Simulation summary

According to r2SCAN+rVV10, the band of the bend of OH bonded to Si (mixed with the motion of the slab's own bonds; the lower in wavenumber of 2 such; one mode per cell) at the reacting site before the step O-SiH2I* + H2O → O-SiH2(OH)* + HI (earlier: SiH2I2 binds at O-H and loses I as HI) on low-cristobalite SiO2(101) (single-silanol coverage: 4.9 nm⁻²) (1.6 nm² cell) (remark: less sure, as it couples to atoms that were held) has a participation of the named motion in the band of 55 %.